Computed values

crystal & symmetry & system & theory & remark & result \\
\hline
TiMo & Cmmm, orthorhombic & shear strain of +2.25% between the [100] and [010] directions & LDA & - & density of states within about 0.2 eV of the Fermi level 1.065 states/eV per atom; mean Fermi velocity 4.934 10⁵ m/s; energy relative to the unstrained cell 1.213 meV/atom; shear stress 1.106 GPa \\
In2GaAs3 & Imm2, orthorhombic & shear strain of +2.25% between the [001] and [100] directions & PBE & without LO-TO splitting & highest zone-center phonon frequency 235 cm⁻¹ \\
TaW2N3 & Cm, monoclinic & - & PBEsol & - & density of states within about 0.2 eV of the Fermi level 0.424 states/eV per atom \\
Ba2TiSnO6 & P4/mmm & - & PET-OMAD-S (machine-learned potential) & - & volume 13.3 Å³ per atom \\
InAlPSb & Pmm2, orthorhombic & - & PET-OMAD-S (machine-learned potential) & - & formation energy -0.18 eV per atom \\
Cd3Pb5O8 & Imm2, orthorhombic & - & PBE+D3(BJ) & - & mean electron effective mass 0.47 electron masses \\
Co3Ni3Cd2N2 & Pmmm & +1.5% uniaxial strain along [100] & PBEsol & - & net magnetic moment 0.33 μB per atom \\
MnFe3 & P-6m2, hexagonal & - & PBEsol & - & volume 9.9 Å³ per atom \\
BaGd & Pm-3m & - & LDA & - & formation energy 0.28 eV per atom \\
Mg2VO4 & Fd-3m & spins alternating (001) planes & PBE+U & doubtful: the average over energy may be far from the value at the Fermi level itself, and can even change the other way & density of states within about 0.4 eV of the Fermi level 0.375 states/eV per atom \\
TiTaCo6 & P4/mmm, tetragonal & - & PBE & - & volume 11.7 Å³ per atom \\
tin monocarbide & F-43m, cubic & at the lattice parameters of TiC & optB88-vdW & - & bulk modulus 293 GPa \\
GeSi3O8 & C2/m, monoclinic & ε_biax = +2% in the (100) plane, all other strains zero & HSE06@PBE & - & calculated smallest direct gap 5.283 eV \\
Cd2STe & Cm, monoclinic & - & PBEsol & - & density 6.623 g/cm³; mean distance to the nearest neighbour 2.694 Å; lattice constant a 7.348 Å; lattice constant b 3.921 Å; lattice constant c 7.280 Å; β of the conventional cell 113.2 ° \\
SrLa2TiO6 & R32, rhombohedral & - & PBEsol & - & mean electron effective mass 0.97 electron masses \\
LiAg2 & Fd-3m, cubic & +1% (001) biaxial strain & PBE & - & volume 20.0 Å³ per atom \\